Calculated properties

Formula, Symmetry, Case, Functional, Remark, Result
pristine (001) facet of monoclinic-phase HfO₂, -, "ordered monolayer of the alcohol C18H38O (R-OH → RO* + H*, R = octadecyl, H* on a surface anion), 2.53 molecules per nm², 2 per cell", BEEF-vdW on rev-vdW-DF2 geometries, not checked against measurements, "reaction energy per molecule (from the uncoated surface and the gas, negative if favourable) -2.73 eV"
one O atom on free-standing monolayer h-BN with a single N vacancy, -, "the relaxed defect's two sides differ, and one is called the upper", r²SCAN+rVV10, "r2SCAN+rVV10 missed the one such barrier measured; only between two bound sites, not for getting free; leaving the opening costs more", barrier to pass through the sheet from where it lands (from above) 0.30 eV; barrier to pass through the sheet from where it lands (from below) 0.30 eV
CrTa₂B₂, P4/mbm, r2SCAN structure, r²SCAN + Boltzmann transport with a constant mean free path, not checked against measurements, "transverse orbital magnetoresistance Δρ/ρ (averaged over three axes, with field times mean free path at 100 T nm) 2.5 %; transverse orbital magnetoresistance Δρ/ρ (averaged over three axes, with field times mean free path at 1000 T nm) 76 %; longitudinal orbital magnetoresistance Δρ/ρ (averaged over three axes, with field times mean free path at 100 T nm) 1.1 %; longitudinal orbital magnetoresistance Δρ/ρ (averaged over three axes, with field times mean free path at 1000 T nm) 15 %"
the reaction MoF* + H* → Mo* + HF* on Si-terminated hexagonal MoSi2(10-11), -, -, RPBE//rev-vdW-DF2, "the saddle is only one stage's, and another may be higher; DFT didn't follow the whole path", activation barrier from the separately adsorbed reactants 1.98 eV